| crystal | system | theory | remark | result |
|---|---|---|---|---|
| gaseous In(OiPr)3 | name: triisopropoxoindium | G0W0@ωB97X-D3(BJ)//ωB97X-D3(BJ) | not checked against measurements | binding energy of occupied level 20 (counted from the highest, with levels of like energy grouped) 24.9 eV; binding energy of occupied level 21 (counted from the highest, with levels of like energy grouped) 24.9 eV; binding energy of occupied level 22 (counted from the highest, with levels of like energy grouped) 29.9 eV |
| single Cu adatom at a square-microfacet (A-type) step on the Re(0001) surface | - | transition-state theory on PBEsol with r2SCAN+rVV10's prefactor | the same calculation in r2SCAN+rVV10 missed its lab check on barriers | rate per path of hopping along the step's foot (25 °C) 61 s⁻¹; rate per path of hopping along the step's foot (100 °C) 10000 s⁻¹; rate per path of hopping along the step's foot (250 °C) 3.4e+06 s⁻¹; rate per path of hopping along the step's foot (400 °C) 8.5e+07 s⁻¹ |
| Al(N(CH3)2)2* → Al(N(CH3)2)* + N(CH3)2* on the Al/Ru-terminated RuAl(110) surface | - | RPBE//rev-vdW-DF2 | this method puts whole depositions too far uphill | reaction energy (each species adsorbed separately) -0.16 eV |
| InN(10-10) surface without adsorbates | reaction AlCl3(g) → AlCl2* + Cl* (dissociative adsorption; AlCl2 goes to the N atom and Cl to the In atom) at two bonded surface atoms (bare In and bare N), in-plane supercell area 1.61 nm² | r2SCAN+rVV10 | the saddle may be that of another motion | Bader charge of the reacting In atom at the transition state 1.59 e; Bader charge of the reacting N atom at the transition state -1.90 e; Bader charge of the reacting Al atom at the transition state 2.43 e; Bader charge of the reacting Cl atom at the transition state -0.64 e |